Simulation summary

magnesium metasilicate post-perovskite, antimony dopant on a magnesium site, site fraction 1/12; mBJ; net spin moment of the cell: 1 μB; largest spin moment on one atom: 0.323 μB
Al2NP (P3m1); HSE06 hybrid DFT; theoretical widest gap near the Fermi level: 0.565 eV; theoretical gap between filled and empty levels: 0.565 eV
Zr₃RhPd₂Al₃ (P6̄2m); PET-MAD-S 1.6 (machine-learned potential) (remark: doubtful: it relaxed to a cell whose proportions differ from the given one's by over 8%); energy of formation: -0.85 eV/atom
BaNi₂Si (P6₃/mmc), (112̄0) surface plane, 10.0-Å-thick slab; DFT (PBEsol); work function: 2.94 eV
HfSe (I41md), Bi substituting for Hf, 1 in 18; SevenNet-l3i5+D3(BJ) (machine-learned potential); substitution energy: 3.87 eV
Mg₄Pd₅Au (P4/mmm), (101) surface plane, 12.6-Å-thick slab; DFT (PBEsol); density of states within about 0.2 eV of the Fermi level: 0.315 states/eV per atom
NaBaGaF6 (P312); GW (G0W0 from r2SCAN); theoretical widest gap near the Fermi level: 10.21 eV; theoretical gap between filled and empty levels: 10.21 eV
Pt6Ni5Si (Cmmm), (010) surface, 17.3 Å film; r2SCAN meta-GGA; largest spin moment on one atom: 1.090 μB
UPt₂Sn (P6₃/mmc), gallium dopant on a tin site, site fraction 1/8; rVV10 (remark: doubtful); substitution energy: 0.01 eV
ZrNbSn (I4/mmm), (001) surface, 15.4 Å film; rMS-RPBEl (remark: doubtful: it includes the strain energy of another functional's geometry); surface energy: 1.27 J/m2
HfNbSn₂S₈ (P3m1); r2SCAN+D3(BJ); density of states within about 0.4 eV of the Fermi level: 0.189 states/eV per atom
PdAuSnBi (P3m1); PET-MAD-S 1.6 (machine-learned potential); elastic constant C44: 16.57 GPa; Poisson's ratio (Hill average): 0.415; longitudinal speed of sound in a polycrystal: 2.907 km/s; transverse speed of sound in a polycrystal: 1.107 km/s; elastic Debye temperature: 131.4 K
LaIrAs₂ (R3̄m), (112̄0) surface plane, 10.2-Å-thick slab; HSE06 hybrid DFT; theoretical band gap: 0.00 eV
Ti₂FeRh₅B₂ (P4/mbm), palladium dopant on a rhodium site (14-fold site), site fraction 1/20; r2SCAN meta-GGA; density of states within about 0.4 eV of the Fermi level: 0.641 states/eV per atom; largest spin moment on one atom: 3.380 μB
Nb₅S₂ (P1̄), neutral missing sulfur atom, 28-atom supercell; AM05; density of states within about 0.4 eV of the Fermi level: 0.745 states/eV per atom
InAl2NP2 (I-4m2), neutral N vacancy, 30-atom cell; DFT-LDA; theoretical widest gap near the Fermi level: 0.423 eV; theoretical gap between filled and empty levels: 0.000 eV